Calculated properties

H at the grain boundary of a Σ3 (112)[1-10] symmetric tilt bicrystal of fcc Al, interstitial impurity, 1.28 impurity atoms per nm² by r2SCAN meta-GGA (remark: the solute changed the boundary's structure) => minimum H-Al distance 1.82 angstrom, normal expansion relative to the clean grain boundary -0.10 angstrom